Computed values

According to MACE-MPA-0 (machine-learned potential), monoclinic Sc2GaAlO6 (Cm) (-1.5% uniaxial deformation along [100]) has a volume per atom of 11 A^3/atom.
According to MACE-MPA-0 (machine-learned potential), tetragonal Hf2Zr3O10 (I4/mmm) has a volume per atom of 11 A^3/atom.